DFT results

Nb$_5$Pd (No. 65) by WC (remark: doubtful: it includes the strain energy of another functional's geometry) -> energy of formation -0.10 eV/atom
FeTi2Si2 (P4/mbm) by DFT-r2SCAN (remark: doubtful) -> energy of formation -0.66 eV/atom
Li$_8$SnPbO$_8$ (No. 38) by MACE-MPA-0 (machine-learned potential) -> energy of formation -1.85 eV/atom
Sc$_5$HfCu$_4$ (No. 123) by DFT-r2SCAN -> energy of formation -0.21 eV/atom
cubic KCdF3 (Pm-3m) by DFT-PBEsol -> energy of formation -2.40 eV/atom
ZrWCrC (No. 187) by RPA@PBEsol (remark: doubtful: it includes the strain energy of another functional's geometry) -> energy of formation 0.05 eV/atom
Sc2MnTiO6 (R3) by BEEF-vdW (remark: doubtful: it includes the strain energy of another functional's geometry) -> energy of formation -3.04 eV/atom
Co$_6$HfTaTiSi$_6$ (No. 42) by r²SCAN+rVV10 (remark: doubtful: it includes the strain energy of another functional's geometry) -> energy of formation -0.58 eV/atom
Hf2Nb3N4 (P-3m1) by rVV10 (remark: doubtful: it includes the strain energy of another functional's geometry) -> energy of formation -1.30 eV/atom
Sr$_4$Ca$_2$SnGeSe$_8$ (No. 12) by DFT-PBEsol -> energy of formation -1.59 eV/atom
Ag$_2$GeSSe$_2$ (No. 36) by PET-OMAD-S (machine-learned potential) -> energy of formation -0.17 eV/atom
FeCo$_2$PtNi$_4$ (No. 47) by BLYP (remark: doubtful: it includes the strain energy of another functional's geometry) -> energy of formation -0.02 eV/atom
TaTcIrGa (No. 131) by DFT-HSE06 (remark: doubtful: it includes the strain energy of another functional's geometry) -> energy of formation -0.68 eV/atom
FrKNaSb (No. 164) by PET-MAD-S 1.6 (machine-learned potential) -> energy of formation -0.54 eV/atom
Mg$_6$Ag$_2$Ga (No. 164) by DFT-HSE06 (remark: doubtful: it includes the strain energy of another functional's geometry) -> energy of formation -0.11 eV/atom
Ga$_3$PAs$_2$ (No. 119) by SevenNet-0+D3(BJ) (machine-learned potential) -> energy of formation -0.34 eV/atom
CrPt4CoP (P4/mmm) by AM05 (remark: doubtful: it includes the strain energy of another functional's geometry) -> energy of formation -0.25 eV/atom
Sr$_2$Bi$_2$S$_7$ (No. 74) by SevenNet-0 (machine-learned potential) -> energy of formation -0.75 eV/atom
Sn$_3$C$_2$ (No. 119) by DFT-r2SCAN (remark: doubtful: it includes the strain energy of another functional's geometry) -> energy of formation 1.01 eV/atom
SrPtO3 (Cmcm) by DFT-HSE06 -> energy of formation -1.58 eV/atom
Cd$_4$AsSe$_2$I (No. 39) by DFT (LDA) (remark: doubtful: it includes the strain energy of another functional's geometry) -> energy of formation -0.39 eV/atom
YMnNiP2 (I-4m2) by MACE-MPA-0 (machine-learned potential) -> energy of formation -0.97 eV/atom
AuCu$_2$GaS$_4$ (No. 121) by MS-PBEl -> energy of formation -0.19 eV/atom
Pt$_6$Ga$_8$Si (No. 148) by PET-MAD-S 1.6 (machine-learned potential) -> energy of formation -0.63 eV/atom
Sn$_3$Si$_7$ (No. 8) by r²SCAN-L (remark: doubtful: it includes the strain energy of another functional's geometry) -> energy of formation 0.12 eV/atom
Pb$_2$IrO$_4$ (No. 139) by DFT-PBEsol -> energy of formation -0.84 eV/atom
CdIrLi$_2$ (No. 139) by AM05 -> energy of formation 0.00 eV/atom
Mg5S3Se2 (Cm) by DFT-PBEsol -> energy of formation -1.33 eV/atom
B2AsBi (R3m) by DFT (LDA) (remark: doubtful: it includes the strain energy of another functional's geometry) -> energy of formation 0.52 eV/atom
TaTi2C2 (P63/mmc) by LAK (remark: doubtful: it includes the strain energy of another functional's geometry) -> energy of formation -0.67 eV/atom
Ba$_2$WTiO$_6$ (No. 225) by DFT (LDA) -> energy of formation -3.24 eV/atom
1T-TiTe2 (P-3m1) by DFT-r2SCAN (remark: doubtful: it includes the strain energy of another functional's geometry) -> energy of formation -0.83 eV/atom; vs measured: formation enthalpy -50.9 kcal/mol